First-principles data

We ran r²SCANh on Y3Ga5O12 (Ia-3d) (remark: without LO-TO splitting) and found that its maximum zone-center phonon frequency (no LO-TO splitting) is 764 cm^-1.